HSE06//r2SCAN+rVV10 predicts that HF-loaded (1.0 per nm²) GaN(0001) with 75 % F coverage relative to top-layer Ga (surface area of 1.05 nm² per cell) (remark: the polar slab has an unscreened field) has a highest occupied energy level in the top half of the slab with respect to vacuum of -8.32 eV and a local LUMO energy in the slab's upper half (vacuum level as zero) of -4.32 eV.
r2SCAN+rVV10 predicts that initially unmodified, bare monoclinic WO3(001) in which 5.5 O per square nanometre have each given way to 2 Cl (surface area of 1.08 nm² per cell) (remark: a rebuilt layer, which a real surface needn't reach) has a highest occupied energy level in the top half of the slab with respect to vacuum of -7.70 eV and a local LUMO energy in the slab's upper half (vacuum level as zero) of -6.44 eV.
HSE06//r2SCAN+rVV10 gives initially bare rutile SnO2(110), after replacing 4.7 O per nm² by S (surface area of 1.29 nm² per cell) (remark: sensitive to the slab's thickness) a highest occupied energy level in the top half of the slab with respect to vacuum of -7.51 eV and a local LUMO energy in the slab's upper half (vacuum level as zero) of -4.98 eV.
HSE06//r2SCAN+rVV10 gives bare AlN(10-10) following fluorine adsorption, 8.6 × 10¹⁴ cm⁻² F added (surface area of 0.93 nm² per cell) (remark: a rebuilt layer, which a real surface needn't reach) a highest occupied energy level in the top half of the slab with respect to vacuum of -10.07 eV and a local LUMO energy in the slab's upper half (vacuum level as zero) of -4.00 eV.
HSE06//r2SCAN+rVV10 predicts that Ge(100)-(2×1), with one OH and one H on each dimer, and every OH on the same side of the row, after replacing 1.6 OH per nm² by Cl (1.28 nm² cell) (remark: r2SCAN+rVV10 missed its lab check on level shifts) has a highest occupied energy level in the top half of the slab with respect to vacuum of -5.85 eV and a local LUMO energy in the slab's upper half (vacuum level as zero) of -4.10 eV.
r2SCAN+rVV10 gives the H-terminated 2×1 diamond(100) surface (one H per dimer atom) carrying 2.0 adsorbed HCl per nm² (surface area of 1.01 nm² per cell) (remark: a rebuilt layer, which a real surface needn't reach; this method missed its lab check on level shifts) a highest occupied energy level in the top half of the slab with respect to vacuum of -5.12 eV and a local LUMO energy in the slab's upper half (vacuum level as zero) of -1.04 eV.
HSE06//r2SCAN+rVV10 gives HCl-exposed hydroxylated m-HfO2(001) (starting surface 7.6 bridging OH/nm², HCl uptake 0.9 per nm²) (surface area of 1.05 nm² per cell) a highest occupied energy level in the top half of the slab with respect to vacuum of -7.56 eV and a local LUMO energy in the slab's upper half (vacuum level as zero) of -1.87 eV.
HSE06//r2SCAN+rVV10 gives initially bare 4H-SiC(11-20) after adsorption of 22.4 F per nm² (surface area of 1.07 nm² per cell) (remark: a rebuilt layer, which a real surface needn't reach; r2SCAN+rVV10 missed its lab check on level shifts) a highest occupied energy level in the top half of the slab with respect to vacuum of -7.38 eV and a local LUMO energy in the slab's upper half (vacuum level as zero) of -4.70 eV.